| formula | symmetry | theory | interband contribution to ε2 at 0.5 eV | interband contribution to ε2 at 0.75 eV | interband contribution to ε2 at 1 eV | interband contribution to ε2 at 1.25 eV | interband contribution to ε2 at 1.5 eV | interband contribution to ε2 at 2 eV |
|---|---|---|---|---|---|---|---|---|
| Cu2NiSn | Pmmn | DFT-r2SCAN | 51 | 41 | 21 | 14 | 12 | 9.9 |
| Hf6Ni16Si7 | Fm-3m | DFT-r2SCAN | 104 | 56 | 44 | 21 | 19 | 25 |